DFT results

Q: What does DFT (r2SCAN) give for VAuGa in No. 129?
A: The field gradient Vzz (V) is 1.94 ×10²¹ V/m², the field gradient's asymmetry (V) is 0.00, the quadrupole coupling size (V) is 2.44 MHz, the highest NQR line (V) is 0.523 MHz, the field gradient Vzz (Ga) is -2.78 ×10²¹ V/m² and the field gradient's asymmetry (Ga) is 0.00.

Q: What does DFT (r2SCAN) give for beta-ThNi2P2?
A: The resistivity times mean free path along worst axis is 39.6 ×10⁻¹⁶ Ω m².

Q: What does r2SCAN+U give for Na4CoO4 in No. 2?
A: The Curie Weiss temperature is -43 K.

Task: estimate the DFT (r2SCAN) result for Sc4Mg in No. 87.
Answer: magnetisation 0.29 T and spin polarisation at Fermi level 4 %

Q: What does DFT (r2SCAN) give for Mg2AlTaN4 in Pmn21?
A: The field gradient Vzz (Mg) is -0.98 ×10²¹ V/m², the field gradient's asymmetry (Mg) is 0.50, the quadrupole coupling size (Mg) is 4.70 MHz, the highest NQR line (Mg) is 1.35 MHz, the field gradient Vzz (Al) is -0.61 ×10²¹ V/m² and the field gradient's asymmetry (Al) is 0.68.

Task: estimate the r2SCAN+rVV10 result for Sn3AsSe6 in No. 11.
Answer: mean Bader basin volume (Sn) 20.4 Å³, mean Bader basin volume (As) 17.3 Å³ and mean Bader basin volume (Se) 30.1 Å³

Task: estimate the DFT (r2SCAN) result for K3BiO3 in No. 217.
Answer: gap slope with pressure -10.5 meV/GPa, calculated gap slope with log volume 0.31 eV, calculated least direct gap slope with log volume 0.33 eV and hydrostatic bulk modulus 29.3 GPa

Q: What does DFT (r2SCAN) give for SrNi2Sn in No. 194?
A: The states at the Fermi level is 0.58 per eV per atom.

Task: estimate the DFT (r2SCAN) result for Sr3Au4Sn4 in No. 71.
Answer: states at Fermi level with spin-orbit coupling 0.40 per eV per atom

Q: What does DFT (r2SCAN) give for Eu7H12Cl2 in No. 174?
A: The distance to the next valence band of its spin is 0.00 eV.

Task: estimate the DFT (r2SCAN) result for PaInGe2 in No. 123.
Answer: nearest neighbours (In–Ge) 3.04 Å and nearest neighbours (Pa–Ge) 3.04 Å

Task: estimate the DFT (r2SCAN) result for Hf6MnFe5 in Immm.
Answer: unscreened plasma energy of free electrons 3.98 eV, least unscreened plasma energy over polarisations 3.83 eV, lowest plasmon 16.40 eV, sunlight absorbed by an opaque piece 49 %, daylight through a 10 nm film 19 % and width of hyperbolic range 0.00 eV

Task: estimate the DFT (r2SCAN) result for Hf2Al3 in No. 83.
Answer: elastic constant (C11) 212 GPa, elastic constant (C12) 66.0 GPa, elastic constant (C13) 72.9 GPa, elastic constant (C33) 183 GPa, elastic constant (C44) 110 GPa and elastic constant (C66) 71.7 GPa

Q: What does DFT (r2SCAN) give for HfCu6Al6 in No. 71?
A: The states at the Fermi level is 0.30 per eV per atom.

Q: What does r2SCAN+U give for Pb(VO)2(PO4)2 in No. 14?
A: The elastic constant (C11) is 178 GPa, the elastic constant (C12) is 56.0 GPa, the elastic constant (C13) is 51.5 GPa, the elastic constant (C22) is 93.3 GPa, the elastic constant (C23) is 70.1 GPa and the elastic constant (C33) is 112 GPa.

Task: estimate the DFT (r2SCAN) result for SrLa2YCo in No. 123.
Answer: quadrupole coupling size (Co) 73.2 MHz and highest NQR line (Co) 15.7 MHz

Task: estimate the DFT (r2SCAN) result for CaPt3As in No. 129.
Answer: unscreened plasma energy of free electrons 3.71 eV, least unscreened plasma energy over polarisations 3.56 eV, lowest plasmon 13.36 eV, plasmonic quality −ε1/ε2 at 633 nm 0.04, sunlight absorbed by an opaque piece 43 % and daylight through a 10 nm film 22 %

Task: estimate the DFT (r2SCAN) result for CaLa2Ga6 in No. 191.
Answer: permittivity at 633 nm (ε1) 1.3 and permittivity at 633 nm (ε2) 14

Task: estimate the DFT (r2SCAN) result for Ba3Ag2Al4 in No. 12.
Answer: field gradient Vzz (Ag) 12.3 ×10²¹ V/m² and field gradient's asymmetry (Ag) 0.85

Task: estimate the r2SCAN+U result for CaNpO2(SeO3)2 in No. 2.
Answer: field gradient Vzz (Ca) 2.62 ×10²¹ V/m², field gradient's asymmetry (Ca) 0.89, quadrupole coupling size (Ca) 2.58 MHz and highest NQR line (Ca) 0.507 MHz

Task: estimate the DFT (r2SCAN) result for Ag2Au7Ga2 in Immm.
Answer: unscreened plasma energy of free electrons 6.00 eV, least unscreened plasma energy over polarisations 5.47 eV, plasmonic quality −ε1/ε2 at 633 nm 1.5, sunlight absorbed by an opaque piece 23 %, daylight through a 10 nm film 32 % and width of hyperbolic range 0.00 eV

Q: What does DFT (r2SCAN) give for YbMgSi in No. 62?
A: The states at the Fermi level is 0.74 per eV per atom.

Q: What does DFT (r2SCAN) give for YZnGa in No. 71?
A: The wavelength (dip in reflectance) is 520 nm and the reflectance (dip in reflectance) is 39 %.

Q: What does DFT (r2SCAN) give for Ti4AuGaN2 in No. 187?
A: The colour CIELAB (L*) is 78, the colour CIELAB (a*) is 0.00, the colour CIELAB (b*) is 1 and the colour CIELAB (C*) is 1.